Calculated properties

| formula | system | functional | remark | lowest-formation-energy charge state at the VBM of monoclinic ZrO2 [e] | equilibrium charge state q for EF at the monoclinic ZrO2 CBM [e] |
|---|---|---|---|---|---|
| O vacancy near the monoclinic-ZrO2(001)/amorphous-SiO2 interface | 3.5 Å into the amorphous SiO2 from interface 2, at a site bonded to 2 Si | DFT (r2SCAN) | one site in one model; shallow levels aren't counted; a nearby site is lower; a lower state of another sort isn't counted; includes a wider rearrangement of the stack | 2 | 0.00 |